Simulation summary

| compound | symmetry | case | theory | remark | result | experiment |
|---|---|---|---|---|---|---|
| Mn3Co3Al2 intermetallic | Pn-3m, no. 224 | - | DFT-r2SCAN | - | largest local moment 3.15 μB; saturation magnetization 0.73 T; abs((N_↑ − N_↓)/(N_↑ + N_↓)) at E_F 100 %; E(lowest non-FM order) − E(FM) -109 meV per magnetic atom | - |
| Cs3GdCl6 (cesium gadolinium chloride) | P-31c, no. 163 | - | DFT-PBE | - | volumetric mass density 2.82 g/cc; energy above the convex hull of competing phases 9 meV per atom; cohesion energy 3.65 eV atom⁻¹ | Cs3GdCl6 (phase not stated): density = 3.56 g/cm³ |
| cubic double perovskite Sr2CoSbO6 | - | spin-restricted | DFT-PBE | - | compression modulus 142 GPa | - |
| molybdic oxide | P1, no. 1 | spin-restricted | r2SCAN+rVV10 | - | E_f -2.03 eV atom⁻¹ | MoO3 (MoO3 type, Pnma): formation enthalpy = -745.6 kJ/mol (298 K) |
| CaGeOsO5 | C2/c, no. 15 | - | DFT-r2SCAN | - | largest local moment 0.66 μB; saturation magnetization 0.00 T; E(lowest non-FM order) − E(FM) -119 meV per magnetic atom | - |
| Ba2GeH4 | Fmm2, no. 42 | - | DFT-HSE06 | - | calculated band gap E_g 1.21 eV | - |
| GdAu2Si2 (gadolinium gold silicide) | I4/mmm, no. 139 | - | DFT-r2SCAN | - | G 52.5 GPa; modulus of elasticity 138 GPa | - |
| PbB6O10 | C2/c, no. 15 | - | DFT-HSE06 | - | calculated band gap E_g 4.71 eV | - |
| Th2Se3S | P21 | - | r2SCAN+rVV10 | - | compression modulus 49 GPa | - |
| Hg2RhTaO6 | R3 | - | DFT-r2SCAN | - | calculated min. direct gap 0.63 eV | - |
| Ni2B | C2/m | no spin | DFT-r2SCAN | - | volumetric mass density 8.12 g/cc; cohesion energy 5.44 eV atom⁻¹; density of states at the Fermi energy 0.43 per eV per atom | Ni2B (I4/mcm): density = 7.9 g/cm³ (298 K) |
| K2TlVO4 (potassium thallium vanadium oxide) | I-42m, no. 121 | - | r2SCAN+rVV10 | - | E_f -2.08 eV atom⁻¹ | - |
| Cs3NiO2(O2)2 | P-1, no. 2 | - | r2SCAN+U | - | largest local moment 0.81 μB; saturation magnetization 0.15 T; E(lowest non-FM order) − E(FM) 2 meV per magnetic atom | - |
| Nd2CoMnO6 (neodymium cobalt manganese oxide) | P2_1/m, no. 11 | - | r2SCAN+U | 4f moments left out | largest local moment 2.92 μB; saturation magnetization 0.60 T; abs((N_↑ − N_↓)/(N_↑ + N_↓)) at E_F 100 %; E(lowest non-FM order) − E(FM) 8 meV per magnetic atom | - |
| Ba2FeSnO6 | P4mm | - | DFT-r2SCAN | - | E_f -2.30 eV atom⁻¹ | - |
| OsO2 | P21/c | - | DFT-r2SCAN | - | magnetic moment 0.00 μB per atom | - |
| rhombohedral perovskite BiAlO3 | - | - | DFT-HSE06 | - | E_f -2.08 eV atom⁻¹ | - |
| Cs2KInSb2 | Ibam | - | DFT-PBE | - | magnetic moment 0.00 μB per atom | - |
| Sr2GeReO6 | Fm-3m, no. 225 | - | DFT-r2SCAN | - | E_f -2.33 eV atom⁻¹ | - |
| Cs2PdBiAs (cesium palladium bismuth arsenide) | P2_1/m, no. 11 | - | DFT-r2SCAN | - | V/N 37.9 Å³/atom | - |
| Mg3ZnBeSe5 (magnesium zinc beryllium selenide) | P1, no. 1 | - | r2SCANh | - | V/N 23.4 Å³/atom | - |
| BaAuAs (barium gold arsenide) | P6_3/mmc, no. 194 | - | HSEsol | - | volumetric mass density 8.53 g/cc; energy above the convex hull of competing phases -168 meV per atom | - |
| Tl2ZnSe4 | Fd-3m | - | HSE06+D3 | - | magnetic moment 0.00 μB per atom | - |
| BaSrSiO4 | Pnma, no. 62 | - | DFT-r2SCAN | - | magnetic moment 0.00 μB per atom | - |